{"compound": "BaScSbS", "space_group": "P4/nmm", "method": "r2SCAN+rVV10", "enthalpy of formation [eV/atom]": -1.69}
{"compound": "V₂O₅", "space_group": "P4/n", "system": "(001) face", "method": "r2SCAN+rVV10", "H adsorption energy at an anion site [eV]": -0.47}
{"compound": "Ir₂Cu₃", "space_group": "R3̄m", "method": "r2SCAN", "enthalpy of formation [eV/atom]": 0.07}
{"compound": "Nb₄O₅", "space_group": "P4₂/nmc", "system": "(201) face", "method": "r2SCAN", "specific surface energy [J m⁻²]": 1.51}
{"compound": "SiP₂O₇", "space_group": "P6₃/m", "method": "r2SCAN+rVV10", "total magnetic moment per atom [μB/atom]": 0.00}
{"compound": "Cs₃Zr₇BCl₂₀", "space_group": "R3̄c", "method": "r2SCAN+rVV10", "theoretical density [g/cm^3]": 3.64, "formation energy with respect to competing phases [meV/atom]": 1, "atomization energy per atom [eV/atom]": 4.71}
{"compound": "CsCuTeS₇", "space_group": "P2₁", "method": "PBEsol", "shear modulus [GPa]": 4, "E [GPa]": 9}
{"compound": "K₃AlO₃", "space_group": "C2/m", "method": "r2SCAN", "shear modulus [GPa]": 17, "E [GPa]": 46}
{"compound": "PtRhSe₂Cl₂", "space_group": "P2₁/m", "method": "rev-vdW-DF2", "atomic volume [Å³ per atom]": 21.6}
{"compound": "FeCo₂Rh₉", "space_group": "P3̄m1", "method": "r2SCAN", "shear modulus [GPa]": 120, "E [GPa]": 310}
{"compound": "TiPd₁₂", "space_group": "Im3̄", "system": "(111) face", "method": "r2SCAN", "specific surface energy [J m⁻²]": 1.62}
{"compound": "Sm18Si4As17", "space_group": "P-3m1", "system": "wavelength: 633, thickness: 10", "method": "r2SCAN, from the optical spectrum", "Drude plasma frequency [eV]": 1.90}
{"compound": "La₃O₄", "space_group": "P3̄m1", "method": "r2SCAN", "enthalpy of formation [eV/atom]": -3.48}
{"compound": "Y2ScInN4", "space_group": "P2/c", "method": "r2SCAN", "enthalpy of formation [eV/atom]": -1.47}
{"compound": "SmAg₇Mn₇ScF₄₈", "space_group": "P1", "method": "r2SCAN", "atomic volume [Å³ per atom]": 13.2}
{"compound": "rock-salt NbC", "space_group": "Fm-3m", "system": "dilute La solute", "method": "r2SCAN", "E_sol(La_Nb) [eV]": 2.69, "solution energy of La on the Nb site at saturation [eV]": 3.80, "change in supercell volume on replacing one niobium atom with lanthanum [Å3]": 14.2, "solute–vacancy binding energy of La substituting for Nb [eV]": 0.94}
{"compound": "Mg₂Zn₂₂S₂₃", "space_group": "Pm", "method": "r2SCAN", "atomic volume [Å³ per atom]": 19.9}
{"compound": "BaAgCuSiSe₄", "space_group": "I4̄", "system": "(100) face", "method": "r2SCAN", "specific surface energy [J m⁻²]": 0.31}
{"compound": "Zr15Ag2Hg2Sb", "space_group": "R-3c", "method": "r2SCAN+rVV10", "theoretical density [g/cm^3]": 8.19, "formation energy with respect to competing phases [meV/atom]": 30, "atomization energy per atom [eV/atom]": 5.23, "N(EF) [per eV per atom]": 0.60}
{"compound": "Pt4Cu3Ga", "space_group": "I4/mmm", "method": "r2SCAN", "total magnetic moment per atom [μB/atom]": 0.00}
{"compound": "Pr₄PdO₇", "space_group": "C2/m", "method": "r2SCAN+rVV10", "energy separation to the next conduction band at the CBM [eV]": 3.82, "smallest separation ΔE_min to the next band for near-edge hole states [eV]": 0.13, "effective hole mass mh* along the direction of smallest mass [m_e]": 0.74, "energy separation between the VBM and the opposite-spin valence band edge [eV]": 0.00, "energy separation to the next band at the valence band maximum [eV]": 0.19}
{"compound": "CaMg₃S₄", "space_group": "Pmn2₁", "method": "HSE06", "calculated band gap [eV]": 4.33}
{"compound": "SrSnSi₅N₈", "space_group": "Pmn2₁", "method": "HSE06", "enthalpy of formation [eV/atom]": -1.04}
{"compound": "KSc₂₁Te₃₂", "space_group": "P2/m", "method": "r2SCAN+rVV10, for its lowest face", "specific surface energy [J m⁻²]": 0.12, "E_vac − E_VBM for this surface [eV]": 4.81}